Simulation summary

TiHf2SiC4 (space group P3m1), P3m1 order with 10% unlike pairs by HSE06 -> mass per unit volume 7.309 g cm⁻³, mean nearest-neighbour (NN) spacing 2.015 Å, a 3.404 Å, unit-cell parameter c 21.77 Å
BaMoSe4 (space group I41/a) by LAK (remark: doubtful: it includes the strain energy of another functional's geometry) -> ΔEf -0.98 eV atom⁻¹
B4PAsSb2 (space group Pmm2) by GGA-PBEsol (remark: doubtful: the gap is so narrow that the bands may be crossed or inverted) -> calculated lowest direct band-gap energy E_dir 0.182 eV
Sn2MgCl6 (space group C2/m) by GW (G₀W₀@PBE) -> calculated lowest direct band-gap energy E_dir 4.943 eV